Simulation summary

PBEsol on r²SCAN geometries run on interstitial potassium impurity in amorphous hydrogenated carbon (a-C:H, 36% H), in the 0 charge state, mean over the most stable site of each cell (remark: not checked against measurements; the glass is a bond-switching model; the glass settled further in some cells; charge or spin leaves the guest in some cells; an electronic state is unsure) finished: formation energy in the K-rich limit (bulk K reference) = 0.22 eV, incorporation energy relative to an isolated K atom = -0.71 eV
optB88-vdW//rev-vdW-DF2 run on surface-bound MoH2 on silicon-terminated tetragonal MoSi2(112) (remark: the same calculation in rev-vdW-DF2 missed its lab check) finished: reaction energy for formation from Mo(s) and H2(g) = -0.11 eV